Relaxed structures from a DFT study of the etch step (*Si)3CH + NF2(g) → (*Si)3C• + NHF2(g) (NF2• taking H) on 4H-SiC(000-1), with one H on each top C atom

They can include metastable forms, forms that only their symmetry keeps from distorting, and reference structures, such as a clean host or a free molecule. Many lattices were held, and may come from another functional. Learned potentials proposed many of the starting structures, and made any amorphous part.

A slab (48 C, 2 F, 24 H, 1 N and 48 Si atoms, net moment 1 μB), relaxed in r2SCAN+rVV10 with the first 36 atoms held:
123
Lattice="10.6518 0 0 -5.3259 9.2248 0 0 0 25" pbc="T T F"
H 0 0 6
H 5.326 0 6
H 2.663 1.537 6
H 7.989 1.537 6
H 0 3.075 6
H 5.326 3.075 6
H -2.663 4.612 6
H 2.663 4.612 6
H 0 6.15 6
H 5.326 6.15 6
H -2.663 7.687 6
H 2.663 7.687 6
Si 0 0 7.491
Si 5.326 0 7.491
Si 2.663 1.537 7.491
Si 7.989 1.537 7.491
Si 0 3.075 7.491
Si 5.326 3.075 7.491
Si -2.663 4.612 7.491
Si 2.663 4.612 7.491
Si 0 6.15 7.491
Si 5.326 6.15 7.491
Si -2.663 7.687 7.491
Si 2.663 7.687 7.491
C 3.551 0 8.114
C 8.877 0 8.114
C 0.888 1.537 8.114
C 6.214 1.537 8.114
C -1.775 3.075 8.114
C 3.551 3.075 8.114
C 0.888 4.612 8.114
C 6.213 4.612 8.114
C -1.775 6.15 8.114
C 3.551 6.15 8.114
C -4.438 7.687 8.114
C 0.888 7.687 8.114
Si 3.551 0 10.004
Si 8.876 -0.001 10.004
Si 0.888 1.537 10.004
Si 6.213 1.537 10.004
Si -1.775 3.074 10.004
Si 3.55 3.075 10.004
Si 0.888 4.612 10.004
Si 6.213 4.612 10.004
Si 3.55 6.15 10.004
Si -1.775 6.15 10.004
Si -4.439 7.688 10.004
Si 0.888 7.688 10.004
C 0 0 10.637
C 5.326 0 10.637
C 2.663 1.537 10.638
C 7.988 1.537 10.637
C 0 3.075 10.637
C 5.326 3.075 10.637
C -2.663 4.612 10.636
C 2.663 4.612 10.637
C 0 6.15 10.637
C 5.326 6.15 10.637
C -2.663 7.687 10.638
C 2.663 7.687 10.638
Si 0 -0.001 12.519
Si 5.325 0 12.519
Si 2.662 1.537 12.52
Si 7.989 1.537 12.52
Si 0 3.074 12.52
Si 5.325 3.075 12.52
Si -2.663 4.612 12.517
Si 2.662 4.612 12.518
Si 5.325 6.15 12.52
Si 0 6.151 12.52
Si -2.663 7.687 12.52
Si 2.663 7.687 12.52
C 1.775 -0.001 13.149
C 7.1 0 13.149
C -0.888 1.538 13.149
C 4.438 1.537 13.149
C 1.774 3.075 13.149
C 7.101 3.076 13.148
C -0.888 4.612 13.146
C 4.438 4.612 13.147
C -3.551 6.149 13.148
C 1.774 6.149 13.149
C -0.888 7.687 13.149
C 4.438 7.687 13.149
Si 1.774 0 15.04
Si 7.099 0 15.04
Si 4.437 1.537 15.039
Si 9.763 1.537 15.039
Si 1.775 3.075 15.04
Si 7.1 3.074 15.038
Si -0.888 4.612 15.035
Si 4.437 4.612 15.037
Si 1.775 6.149 15.04
Si 7.1 6.15 15.038
Si -0.889 7.687 15.039
Si 4.437 7.687 15.039
C 5.325 0 15.634
C 10.65 0 15.634
C 2.662 1.537 15.634
C 7.987 1.538 15.634
C -0.002 3.075 15.634
C 5.324 3.075 15.632
C -2.663 4.612 15.628
C 2.662 4.612 15.635
C -0.002 6.15 15.634
C 5.324 6.149 15.632
C -2.664 7.687 15.634
C 2.662 7.687 15.634
H 5.324 0 16.737
H 10.65 0 16.737
H 2.663 1.537 16.737
H 7.987 1.538 16.737
H -0.002 3.077 16.737
H 5.322 3.076 16.735
H -2.648 4.611 16.731
H 2.667 4.612 16.738
H -0.002 6.148 16.737
H 5.321 6.149 16.735
H -2.665 7.687 16.737
H 2.663 7.687 16.737
F 6.572 3.626 19.028
F 6.632 5.756 19.017
N 7.441 4.668 19.117

A slab (48 C, 2 F, 24 H, 1 N and 48 Si atoms, net moment 1 μB), relaxed in r2SCAN+rVV10 with the first 36 atoms held:
123
Lattice="10.6518 0 0 -5.3259 9.2248 0 0 0 25" pbc="T T F"
H 0 0 6
H 5.326 0 6
H 2.663 1.537 6
H 7.989 1.537 6
H 0 3.075 6
H 5.326 3.075 6
H -2.663 4.612 6
H 2.663 4.612 6
H 0 6.15 6
H 5.326 6.15 6
H -2.663 7.687 6
H 2.663 7.687 6
Si 0 0 7.491
Si 5.326 0 7.491
Si 2.663 1.537 7.491
Si 7.989 1.537 7.491
Si 0 3.075 7.491
Si 5.326 3.075 7.491
Si -2.663 4.612 7.491
Si 2.663 4.612 7.491
Si 0 6.15 7.491
Si 5.326 6.15 7.491
Si -2.663 7.687 7.491
Si 2.663 7.687 7.491
C 3.551 0 8.114
C 8.877 0 8.114
C 0.888 1.537 8.114
C 6.214 1.537 8.114
C -1.775 3.075 8.114
C 3.551 3.075 8.114
C 0.888 4.612 8.114
C 6.213 4.612 8.114
C -1.775 6.15 8.114
C 3.551 6.15 8.114
C -4.438 7.687 8.114
C 0.888 7.687 8.114
Si 3.551 0.001 10.004
Si 8.877 -0.001 10.004
Si 0.888 1.536 10.004
Si 6.213 1.537 10.004
Si -1.776 3.075 10.005
Si 3.55 3.075 10.004
Si 0.888 4.612 10.004
Si 6.214 4.612 10.005
Si -1.776 6.149 10.005
Si 3.55 6.15 10.004
Si -4.438 7.687 10.004
Si 0.888 7.688 10.004
C 0 0 10.638
C 5.326 0 10.638
C 2.663 1.537 10.638
C 7.989 1.537 10.637
C 0 3.074 10.636
C 5.325 3.075 10.637
C -2.663 4.612 10.64
C 2.663 4.612 10.638
C 5.325 6.15 10.637
C 0 6.15 10.636
C -2.663 7.688 10.637
C 2.663 7.687 10.638
Si 0 0 12.521
Si 5.326 0 12.521
Si 2.663 1.537 12.522
Si 7.99 1.533 12.52
Si 0.003 3.071 12.519
Si 5.321 3.074 12.52
Si -2.664 4.612 12.526
Si 2.663 4.612 12.521
Si 0.003 6.154 12.519
Si 5.321 6.151 12.52
Si -2.662 7.691 12.52
Si 2.663 7.687 12.522
C 7.098 3.07 13.142
C -0.881 4.612 13.139
C 4.438 4.612 13.15
C -3.554 6.155 13.142
C 1.775 0.001 13.151
C -0.888 1.537 13.151
C 4.437 1.536 13.15
C 1.776 3.074 13.151
C 1.776 6.15 13.151
C -0.888 7.687 13.151
C 4.437 7.688 13.15
C 1.775 9.223 13.15
Si 1.774 0.002 15.042
Si 4.436 1.536 15.042
Si 9.763 1.537 15.042
Si 1.778 3.074 15.042
Si 7.09 3.058 15.045
Si -0.868 4.612 15.039
Si 4.438 4.612 15.042
Si 1.778 6.15 15.042
Si 7.09 6.166 15.045
Si -0.889 7.688 15.042
Si 4.436 7.688 15.042
Si 1.774 9.222 15.042
C -2.662 4.612 15.495
C -0.001 0 15.635
C 5.325 0 15.635
C 2.662 1.537 15.636
C 7.989 1.533 15.639
C 0.002 3.073 15.639
C 5.321 3.074 15.638
C 2.663 4.612 15.635
C 0.002 6.152 15.638
C 5.321 6.151 15.638
C -2.663 7.691 15.639
C 2.662 7.687 15.636
H 5.325 0.001 16.738
H 2.663 1.537 16.739
H 7.984 1.531 16.741
H 0.007 3.073 16.742
H 5.323 3.074 16.74
H 2.664 4.612 16.738
H 0.007 6.151 16.742
H 5.323 6.151 16.74
H -2.668 7.693 16.741
H 2.663 7.687 16.739
H 5.325 9.224 16.738
H -2.563 4.61 17.265
N -2.56 4.606 18.345
F 7.256 3.497 18.576
F 7.236 5.697 18.584

A slab (48 C, 2 F, 24 H, 1 N and 48 Si atoms, net moment 1 μB), relaxed in r2SCAN+rVV10 with the first 36 atoms held:
123
Lattice="10.6518 0 0 -5.3259 9.2248 0 0 0 25" pbc="T T F"
H 0 0 6
H 5.326 0 6
H 2.663 1.537 6
H 7.989 1.537 6
H 0 3.075 6
H 5.326 3.075 6
H -2.663 4.612 6
H 2.663 4.612 6
H 0 6.15 6
H 5.326 6.15 6
H -2.663 7.687 6
H 2.663 7.687 6
Si 0 0 7.491
Si 5.326 0 7.491
Si 2.663 1.537 7.491
Si 7.989 1.537 7.491
Si 0 3.075 7.491
Si 5.326 3.075 7.491
Si -2.663 4.612 7.491
Si 2.663 4.612 7.491
Si 0 6.15 7.491
Si 5.326 6.15 7.491
Si -2.663 7.687 7.491
Si 2.663 7.687 7.491
C 3.551 0 8.114
C 8.877 0 8.114
C 0.888 1.537 8.114
C 6.214 1.537 8.114
C -1.775 3.075 8.114
C 3.551 3.075 8.114
C 0.888 4.612 8.114
C 6.213 4.612 8.114
C -1.775 6.15 8.114
C 3.551 6.15 8.114
C -4.438 7.687 8.114
C 0.888 7.687 8.114
Si 3.551 0 10.005
Si 8.876 0 10.005
Si 0.888 1.538 10.004
Si 6.214 1.537 10.004
Si -1.775 3.075 10.005
Si 3.551 3.075 10.005
Si 0.888 4.612 10.004
Si 6.214 4.612 10.005
Si -1.775 6.15 10.005
Si 3.551 6.15 10.005
Si -4.438 7.687 10.005
Si 0.888 7.687 10.004
C 0 0 10.637
C 5.326 0 10.638
C 2.663 1.537 10.638
C 7.989 1.537 10.638
C 0 3.075 10.638
C 5.326 3.075 10.638
C -2.663 4.612 10.638
C 2.663 4.612 10.637
C 0 6.15 10.638
C 5.326 6.15 10.638
C -2.663 7.687 10.638
C 2.663 7.687 10.638
Si 0 0 12.52
Si 5.326 0 12.52
Si 2.663 1.538 12.521
Si 7.989 1.538 12.521
Si 0 3.075 12.521
Si 5.326 3.075 12.52
Si -2.663 4.613 12.521
Si 2.663 4.612 12.52
Si 0 6.15 12.521
Si 5.326 6.15 12.521
Si -2.663 7.687 12.521
Si 2.663 7.687 12.521
C -0.888 4.613 13.15
C 4.438 4.612 13.149
C -0.888 7.687 13.15
C 4.438 7.688 13.149
C 1.775 0 13.15
C 7.101 0 13.15
C -0.888 1.538 13.15
C 4.438 1.537 13.15
C 1.775 3.075 13.15
C 7.101 3.075 13.15
C -3.551 6.15 13.152
C 1.775 6.15 13.15
Si 1.775 0.001 15.041
Si 7.101 0 15.041
Si -0.888 1.537 15.041
Si 4.438 1.538 15.041
Si 1.775 3.075 15.04
Si 7.101 3.075 15.04
Si -0.888 4.613 15.04
Si 4.438 4.612 15.038
Si -3.551 6.15 15.043
Si 1.775 6.15 15.041
Si -0.887 7.688 15.039
Si 4.438 7.688 15.039
C 0 0 15.635
C 5.326 0 15.635
C 2.663 1.538 15.636
C 7.989 1.538 15.636
C 0 3.075 15.636
C 5.326 3.076 15.635
C -2.662 4.612 15.636
C 2.663 4.613 15.635
C 5.324 6.15 15.633
C 0 6.15 15.635
C -2.662 7.688 15.635
C 2.663 7.688 15.635
H 5.325 -0.001 16.739
H 2.663 1.538 16.739
H 7.989 1.538 16.739
H 0 3.076 16.739
H 5.326 3.078 16.739
H -2.658 4.607 16.739
H 2.665 4.612 16.739
H 5.304 6.148 16.734
H -0.002 6.151 16.739
H -2.654 7.692 16.737
H 2.665 7.688 16.739
H 5.326 9.222 16.739
F 6.365 5.252 18.991
N -3.52 6.374 18.972
F 6.214 7.375 18.958

A slab (48 C, 2 F, 24 H, 1 N and 48 Si atoms, net moment 1 μB), relaxed in r2SCAN+rVV10 with the first 36 atoms held:
123
Lattice="10.6518 0 0 -5.3259 9.2248 0 0 0 25" pbc="T T F"
H 0 0 6
H 5.326 0 6
H 2.663 1.537 6
H 7.989 1.537 6
H 0 3.075 6
H 5.326 3.075 6
H -2.663 4.612 6
H 2.663 4.612 6
H 0 6.15 6
H 5.326 6.15 6
H -2.663 7.687 6
H 2.663 7.687 6
Si 0 0 7.491
Si 5.326 0 7.491
Si 2.663 1.537 7.491
Si 7.989 1.537 7.491
Si 0 3.075 7.491
Si 5.326 3.075 7.491
Si -2.663 4.612 7.491
Si 2.663 4.612 7.491
Si 0 6.15 7.491
Si 5.326 6.15 7.491
Si -2.663 7.687 7.491
Si 2.663 7.687 7.491
C 3.551 0 8.114
C 8.877 0 8.114
C 0.888 1.537 8.114
C 6.214 1.537 8.114
C -1.775 3.075 8.114
C 3.551 3.075 8.114
C 0.888 4.612 8.114
C 6.213 4.612 8.114
C -1.775 6.15 8.114
C 3.551 6.15 8.114
C -4.438 7.687 8.114
C 0.888 7.687 8.114
Si 3.551 0 10.004
Si 8.876 0 10.005
Si 0.888 1.538 10.004
Si 6.214 1.538 10.005
Si -1.775 3.075 10.005
Si 3.551 3.075 10.005
Si 0.888 4.612 10.004
Si 6.214 4.612 10.005
Si -1.775 6.15 10.005
Si 3.551 6.15 10.004
Si -4.438 7.687 10.004
Si 0.888 7.687 10.004
C 0 0 10.638
C 5.326 0 10.638
C 2.663 1.538 10.638
C 7.989 1.538 10.638
C 0 3.075 10.638
C 5.326 3.075 10.638
C -2.663 4.612 10.638
C 2.663 4.613 10.638
C 0 6.15 10.638
C 5.326 6.15 10.638
C -2.663 7.687 10.638
C 2.663 7.687 10.638
Si 0 0 12.52
Si 5.326 0 12.52
Si 2.663 1.538 12.521
Si 7.989 1.538 12.521
Si 0 3.075 12.521
Si 5.326 3.075 12.521
Si -2.663 4.612 12.52
Si 2.663 4.613 12.52
Si 0 6.15 12.521
Si 5.326 6.15 12.52
Si -2.663 7.688 12.521
Si 2.663 7.687 12.521
C 1.775 0 13.15
C 7.101 0 13.15
C 1.775 3.075 13.15
C -3.551 6.15 13.149
C -0.888 1.538 13.15
C 4.438 1.538 13.15
C 7.101 3.075 13.151
C -0.888 4.613 13.15
C 4.438 4.613 13.15
C 1.775 6.15 13.15
C -0.888 7.688 13.15
C 4.438 7.688 13.15
Si 1.775 0 15.04
Si 7.101 0 15.04
Si -0.888 1.538 15.04
Si 4.438 1.538 15.04
Si 1.775 3.075 15.039
Si 7.101 3.074 15.042
Si -0.887 4.612 15.04
Si 4.438 4.612 15.04
Si 1.775 6.15 15.04
Si -3.551 6.151 15.039
Si -0.888 7.688 15.041
Si 4.438 7.688 15.04
C 0 0 15.636
C 5.326 0 15.636
C 2.662 1.538 15.634
C 7.989 1.537 15.635
C 0 3.075 15.635
C 5.325 3.075 15.636
C -2.663 4.614 15.634
C 2.663 4.612 15.635
C 0 6.15 15.636
C 5.326 6.15 15.635
C -2.663 7.687 15.635
C 2.663 7.687 15.635
H 0 0.001 16.739
H 5.327 0.001 16.739
H 2.66 1.537 16.737
H 7.99 1.529 16.737
H 0.002 3.075 16.737
H 5.323 3.075 16.738
H -2.662 4.628 16.737
H 2.662 4.612 16.738
H 0 6.15 16.739
H 5.327 6.15 16.739
H -2.664 7.688 16.738
H 2.663 7.688 16.738
F 6.924 2.759 18.944
F -1.603 2.897 18.94
N 7.934 3.647 19.143

A slab (48 C, 2 F, 24 H, 1 N and 48 Si atoms, net moment 1 μB), relaxed in r2SCAN+rVV10 with the first 36 atoms held:
123
Lattice="10.6518 0 0 -5.3259 9.2248 0 0 0 25" pbc="T T F"
H 0 0 6
H 5.326 0 6
H 2.663 1.537 6
H 7.989 1.537 6
H 0 3.075 6
H 5.326 3.075 6
H -2.663 4.612 6
H 2.663 4.612 6
H 0 6.15 6
H 5.326 6.15 6
H -2.663 7.687 6
H 2.663 7.687 6
Si 0 0 7.491
Si 5.326 0 7.491
Si 2.663 1.537 7.491
Si 7.989 1.537 7.491
Si 0 3.075 7.491
Si 5.326 3.075 7.491
Si -2.663 4.612 7.491
Si 2.663 4.612 7.491
Si 0 6.15 7.491
Si 5.326 6.15 7.491
Si -2.663 7.687 7.491
Si 2.663 7.687 7.491
C 3.551 0 8.114
C 8.877 0 8.114
C 0.888 1.537 8.114
C 6.214 1.537 8.114
C -1.775 3.075 8.114
C 3.551 3.075 8.114
C 0.888 4.612 8.114
C 6.213 4.612 8.114
C -1.775 6.15 8.114
C 3.551 6.15 8.114
C -4.438 7.687 8.114
C 0.888 7.687 8.114
Si 3.551 0 10.005
Si 8.876 0 10.005
Si 0.888 1.537 10.005
Si 6.213 1.537 10.005
Si -1.775 3.075 10.005
Si 3.551 3.075 10.005
Si 0.888 4.612 10.005
Si 6.213 4.612 10.005
Si -1.775 6.15 10.005
Si 3.551 6.15 10.005
Si -4.438 7.687 10.005
Si 0.888 7.687 10.005
C 0 0 10.638
C 5.326 0 10.638
C 2.663 1.537 10.638
C 7.989 1.537 10.638
C 0 3.075 10.638
C 5.326 3.075 10.638
C -2.663 4.612 10.638
C 2.663 4.612 10.638
C 0 6.15 10.638
C 5.326 6.15 10.638
C -2.663 7.687 10.639
C 2.663 7.687 10.638
Si 0 0 12.521
Si 5.326 0 12.521
Si 2.663 1.537 12.521
Si 7.989 1.537 12.521
Si 0 3.074 12.521
Si 5.326 3.075 12.522
Si -2.663 4.612 12.521
Si 2.663 4.612 12.521
Si 0 6.15 12.521
Si 5.326 6.15 12.521
Si -2.663 7.687 12.522
Si 2.663 7.687 12.522
C 1.775 0 13.151
C 7.101 0 13.151
C -0.888 1.537 13.151
C 4.438 1.537 13.15
C 1.775 3.075 13.151
C 7.101 3.075 13.152
C -0.888 4.612 13.15
C 4.438 4.612 13.151
C -3.551 6.149 13.151
C 1.775 6.15 13.151
C -0.888 7.687 13.151
C 4.438 7.687 13.151
Si 1.775 0 15.042
Si 7.101 0 15.041
Si -0.888 1.537 15.041
Si 4.438 1.537 15.04
Si 1.776 3.074 15.041
Si 7.1 3.074 15.042
Si -0.888 4.612 15.04
Si 4.438 4.613 15.041
Si 1.775 6.149 15.042
Si -3.552 6.15 15.041
Si -0.888 7.687 15.041
Si 4.438 7.687 15.041
C 0 0 15.636
C 5.326 0 15.636
C 2.663 1.537 15.637
C 7.989 1.537 15.637
C 0 3.075 15.636
C 5.325 3.075 15.636
C -2.663 4.612 15.636
C 2.662 4.612 15.636
C -0.001 6.149 15.637
C 5.325 6.15 15.636
C -2.663 7.687 15.637
C 2.663 7.687 15.636
H -0.001 0.001 16.739
H 5.326 0.001 16.739
H 2.668 1.539 16.741
H 7.988 1.535 16.74
H 0.001 3.075 16.739
H 5.32 3.073 16.739
H -2.656 4.617 16.739
H 2.662 4.611 16.739
H -0.004 6.146 16.74
H 5.326 6.149 16.739
H -2.664 7.686 16.74
H 2.663 7.687 16.739
F 6.679 2.73 19.099
F 6.114 4.782 19.077
N 7.194 3.977 19.259
